gas-phase reaction SeI2 + NH3 → SeI(NH2) + HI; CCSD(T)//PBE0-D3(BJ) (remark: not checked against measurements; the barrier from the reactants' complex may be much higher); activation enthalpy at 298 K (one step, from separated reactants) 68.0 kJ/mol
gaseous RhI4, name: rhodium tetraiodide; ωB97M-V//ωB97X-D3(BJ) (remark: not checked against measurements; a ground state's spin is unsure; probably a little low, as the bonds to iodine come out too short); anion vertical detachment energy 4.40 eV
amorphous phase of In-Ga-Zn-O with 1:1:2 cation stoichiometry, Zn atom (bonded to 4 O; 3.42 Å from the defect) at an O vacancy (charge 0; the missing O was bonded to 2 Ga and 1 Zn; nearest metals Ga at 1.4 Å, Ga at 1.4 Å, Zn at 2.1 Å, In at 3.1 Å and Zn at 3.2 Å); LAK on r2SCAN geometries (remark: such values missed their lab check; a learned potential made the glass); quadrupole coupling C_Q of ⁶⁷Zn -18.6 MHz
the reaction CH3CNC(CH2)CH2* → CH2C(CH2)NCCH2* + H* on Al-terminated θ-CuAl2(001); RPBE//rev-vdW-DF2 (remark: the surface itself rearranges); activation barrier from the adsorbed reactant 1.02 eV
cubic Y<sub>2</sub>O<sub>3</sub> (Ia-3, #206), gallium in an interstitial position (Ga<sub>i</sub>), most stable configuration on the diffusion path; HSE06 (remark: a rival form or path lies close; not checked against measurements); lowest principal value of the elastic dipole (positive if it expands the crystal) (charge +1, Fermi level at the valence band top) 6.2 eV; middle principal value of the elastic dipole (positive if it expands the crystal) (charge +1, Fermi level at the valence band top) 6.2 eV; highest principal value of the elastic dipole (positive if it expands the crystal) (charge +1, Fermi level at the valence band top) 18.5 eV
Pca2₁ ZrO<sub>2</sub> with In on 6.25% and Nb on 6.25% of the cation sites, zero stress, one Zr<sub>28</sub>In<sub>2</sub>Nb<sub>2</sub>O<sub>64</sub> special quasirandom structure (SQS); r2SCAN+rVV10; density 6.129 g/cm³; effective polar phonon frequency 303 cm-1
clean MgO(100), surface Mg atom (bonded to 5 O, and to F of the adsorbate; level with the adsorbate-free surface's top heavy atom; one of 4 alike) beside intact adsorbed SiF4, θ = 0.71 nm⁻²; r2SCAN+rVV10; shortest bond length Mg-O 2.00 Å; longest bond length Mg-O 2.25 Å; bond length Mg-F (to the adsorbate) 2.19 Å
gaseous Ti(OMe)2, name: dimethoxotitanium; CCSD(T)//ωB97X-D3(BJ) (remark: not checked against measurements); vertical ionization energy 6.58 eV; adiabatic ionization energy 6.37 eV; vertical electron affinity 0.53 eV; adiabatic electron affinity 0.57 eV; anion vertical detachment energy 0.59 eV
an isolated pair of neutral Ni and Cd atoms, lowest electronic state found, positive if the Cd end is positive; scalar-relativistic r2SCAN; dipole moment (2.2 Å apart) 0.47 D; dipole moment (2.4 Å apart) 0.65 D
bixbyite In2O3 (Ia-3), C on O's site next to Ge on In's site, charge +3, on the In site with 6 O at 2.13 to 2.23 Å, atom: O with 1 C at 1.30 Å and 1 In at 2.19 Å, 1.3 Å from the defect; HSE06 ΔSCF on r2SCAN geometries (remark: such values missed their lab check); core-level O 1s binding-energy shift (relative to the perfect crystal) 3.94 eV
hydroxylated monoclinic HfO2(-111), with 2.3 terminal OH and 2.3 bridging OH per nm², after adsorbing 0.8 HF per nm², removal of one surface atom as H2O(g), 1.31 nm² cell; r2SCAN+rVV10 (remark: not checked against measurements; an upper bound); removal energy (at the easiest site found, with any ligands taken from the surface) 1.49 eV
InGaZnO<sub>4</sub> (amorphous, quench rate = 270 K/ps), Zn atom (bonded to 4 O; 3.90 Å from the defect) at interstitial H (charge -1; as H on metal; nearest metals Zn at 1.7 Å, In at 1.8 Å, Ga at 2.5 Å, Zn at 3.3 Å and Zn at 3.3 Å); LAK on r2SCAN geometries (remark: such values missed their lab check; a learned potential made the glass; usually not the lowest form at this charge); quadrupole coupling C_Q of ⁶⁷Zn 25.5 MHz
h-GaN (layers fixed flat) with 50% Sc on the cation sublattice in fully substituted c-axis columns, σ = 0, Ga<sub>24</sub>Sc<sub>24</sub>N<sub>48</sub> supercell; r2SCAN+rVV10; mean Bader charge of Ga 1.65 e; mean Bader charge of Sc 1.90 e; mean Bader charge of N -1.78 e
atomic N adsorbed on hydroxylated β-Ga2O3(010), with 5.8 terminal OH and 5.8 bridging OH per nm², θ = 0.73 nm⁻²; r2SCAN+rVV10 (remark: not checked against measurements; at best metastable, as a reacted form is lower in r2SCAN+rVV10; a bond of the surface opens); adsorption energy (negative if bound) -1.18 eV; adsorption energy (against half a free N2 molecule) 3.61 eV
bilayer α-In<sub>2</sub>Se<sub>3</sub> with oppositely polarized layers (tetrahedral sides inward) in AcBbA BcCaB registry, in-plane lattice strained -2% along both axes, site letters run upward, cations lowercase and anions uppercase; optB86b-vdW (remark: not checked against measurements; a layer's own planes slip at some shifts, so it may keep its form only by symmetry; sensitive to the choice of valence shells); interlayer spacing between the facing atomic planes 3.077 Å
initially bare Cu(111), then modified (added Br: 9.1 per nm²), recoil ejection of Br from the surface, kick along the outward normal to the Br atom, which has 1 Br-Cu bond to the surface and is outermost, 0.66 nm² cell at 0 K, one trajectory after a recoil of 2.922 eV; r2SCAN molecular dynamics; force pulling the Br back (at 22.33 fs) 1.48 eV/Å; force pulling the Br back (at 42.46 fs) 1.31 eV/Å; force pulling the Br back (at 71.3 fs) 1.00 eV/Å; force pulling the Br back (at 106.13 fs) 0.64 eV/Å; force pulling the Br back (at 147.98 fs) 0.35 eV/Å
aqueous conversion of [Ni(C4H4O6)(H2O)5] (octahedral, triplet, ligand bound by 1 carboxyl O, protonated at alcohol O ×2) to [Ni(C4H4O6)(H2O)4] (octahedral, triplet, ligand bound by 2 carboxyl O, protonated at alcohol O ×2), balanced by liquid water; ligand, in any protonation state: L-tartrate; r2SCAN-D4/SMD//B3LYP-D4 with no outer waters (remark: not checked against measurements); standard Gibbs energy change at 25 °C 9.4 kJ/mol
polar orthorhombic (Pca21) HfO<sub>2</sub> with Sr on 3.12% of the cation sites and compensating vacancies on 1.56% of the O sites, (001) thin film, in-plane biaxial strain 0%, one Hf<sub>31</sub>SrO<sub>63</sub> quasirandom supercell, homogeneous ferroelectric switching along the Pbcm path in which O²⁻ penetrates the cation planes; r2SCAN (remark: not checked against measurements); switching barrier 175.2 meV per formula unit; energy of the reversed state relative to the start, with the dopants left in place -0.1 meV per formula unit; spontaneous polarization (half the charge switched along c) 67.1 μC/cm²
NbC (Fm-3m, #225), molybdenum diffusion by exchange with a vacancy, substituting for Nb, as a complex with a vacant Nb site; PBEsol on r2SCAN geometries (remark: not checked against measurements; the ideal crystal is unstable in this method); solute-vacancy binding energy (positive if they attract) 0.12 eV
the reaction CoCl2* + B* → CoCl* + BCl* on Co(0001); optB88-vdW//rev-vdW-DF2 (remark: this method puts whole depositions too far uphill); reaction energy (each species adsorbed separately) -0.21 eV
amorphous In-Zn oxide (In:Zn = 1:1), O atom (bonded to 4 Zn; 1.81 Å from the defect) at an O vacancy holding two H (charge +2; as one H on metal and a hydroxyl; the missing O was bonded to 3 In and 1 Zn; nearest metals Zn at 1.9 Å, In at 2.2 Å, In at 2.2 Å, In at 2.7 Å and Zn at 3.3 Å); r2SCAN (remark: such values missed their lab check; a learned potential made the glass; the structure isn't a minimum in HSE06); quadrupole coupling C_Q of ¹⁷O 2.12 MHz; field-gradient asymmetry η 0.23
W(C<sub>2</sub>H<sub>5</sub>)Cl<sub>4</sub> adsorbed on the W (110) facet; rev-vdW-DF2 (remark: some starts fell apart, so it may be short-lived); net Bader charge on the adsorbate -1.34 e; work function change on adsorption (one adsorbate per 1.14 nm²) -0.11 eV; highest harmonic wavenumber of the adsorbate 2998 cm-1
free pair of neutral silicon and molybdenum atoms, lowest electronic state found, unrestricted calculation; scalar-relativistic r2SCAN; expectation value of S² (1.1 Å apart) 2.01; expectation value of S² (1.2 Å apart) 2.01; expectation value of S² (1.3 Å apart) 6.02; expectation value of S² (1.4 Å apart) 6.02; expectation value of S² (1.5 Å apart) 6.03; expectation value of S² (1.6 Å apart) 6.04
the aqueous cleavage of the Ge-O bond of Ge(OH)2F-OSiH3 (a cluster model of SiGe's oxide) by H2O2 (keeping its O-O bond), 3 further explicit waters, etchant at 1 mol/L, associative path; r2SCAN-D4/SMD//B3LYP-D4 (remark: this method missed its lab check); Gibbs energy barrier at 25 °C (largest rise from the reactants or any minimum reached first) 43.8 kJ/mol; log10 of the Eyring rate per bond in s⁻¹ (25 °C, 1 mol/L of etchant) 5.1
Ta (Im-3m, #229), surface step with line direction [001] on the (110) plane, no reconstruction, monolayer-high, from the (320) vicinal surface with 11.6 Å wide terraces; PBEsol (remark: the same calculation in r2SCAN+rVV10 missed its lab check); step formation energy per period 481 meV; step formation energy per length 146.5 meV/Å
the reaction Rh(CH3NC(CH3)NCH2)* → Rh* + CH3NC(CH3)NCH2* on Al/Rh-terminated RhAl(110); optB88-vdW//rev-vdW-DF2 (remark: this method puts whole depositions too far uphill); reaction energy (each species adsorbed separately) -0.01 eV
4-formula-unit SrTiO<sub>3</sub> perovskite supercell with 1 Sc substituted for Ti and 1 F for O, lowest-energy configuration found, zero stress, space group P1, pseudocubic axes a ≤ b ≤ c, single-domain response at 0 K and constant strain; r2SCAN+rVV10 with PBEsol's Born charges and ε∞ (remark: this method missed its lab check; functionals disagree on how polar it is; the cell is polar, so this may be a frozen ferroelectric's response; omits the quantum motion that keeps real SrTiO3 non-polar); lowest principal static permittivity 82.4; middle principal static permittivity 95.5; highest principal static permittivity 133
reaction Ti(N(CH3)2)2* → Ti(N(CH3)2)* + N(CH3)2* on Al-terminated Al3Ti(110); rev-vdW-DF2 (remark: this method missed its lab check); activation barrier from the adsorbed reactant 1.03 eV
non-crystalline SrTiO<sub>3</sub>, reaction Sr-O + H2O → Sr-OH + H-O of one molecule with one Sr-O bond, a single bond of length 2.63 Å selected for low TS energy, target Sr bound to 7 O, departing O bound to 1 Ti plus 3 Sr at 90°, 118° and 145° from the bond; r2SCAN on r2SCAN+rVV10 geometries (remark: the same calculation in r2SCAN+rVV10 missed its lab check on reaction energies; a learned potential made the glass; other bonds change too; the search is unsure in glasses with a metal; the attacked bond doesn't fully break); reaction energy (from the free gas and the empty glass, negative if favourable) -0.93 eV
SiI3 adsorbed on Si-terminated tetragonal MoSi2(112); optB88-vdW//rev-vdW-DF2 (remark: the same calculation in rev-vdW-DF2 missed its lab check); formation energy (against HI(g), SiH4(g) and H2(g)) -3.73 eV
elementary step CH<sub>3</sub>O* → CH<sub>3</sub>* + O* on the Ni-terminated (100) surface of δ-Ni<sub>2</sub>Si (axes b < a < c); RPBE//rev-vdW-DF2; activation barrier from the adsorbed reactant 1.42 eV
wurtzite AlN (P6<sub>3</sub>mc, #186), missing aluminum atom (VAl), energetically preferred configuration in each charge state; HSE06 (remark: not checked against measurements); change in formation energy at a hydrostatic volume change of -1.5% (charge -1, Fermi level at the valence band top) 70 meV; change in formation energy at a hydrostatic volume change of +1.5% (charge -1, Fermi level at the valence band top) -86 meV; change in formation energy at -2% biaxial strain in the (001) plane (charge -1, Fermi level at the valence band top) 347 meV; change in formation energy at +2% biaxial strain in the (001) plane (charge -1, Fermi level at the valence band top) -474 meV; change in formation energy at -1% strain under uniaxial stress along [100] in the most favourable orientation (charge -1, Fermi level at the valence band top) 58 meV; change in formation energy at +1% strain under uniaxial stress along [100] in the most favourable orientation (charge -1, Fermi level at the valence band top) -104 meV